Computed values

Ba₃Tb₂O₅Cl₂ (I4/mmm, no. 139), (001) surface, Cl-terminated, with Ba beneath, from the bulk band edges
functional: DFT-HSE06
remark: 4f levels left out
ionization potential (IP): 6.46 eV

tetragonal InTe, (100) surface, Te-terminated, with 2 In beneath
functional: r2SCAN+rVV10
displacement of surface tellurium atoms away from the middle of the slab: -0.02 angstrom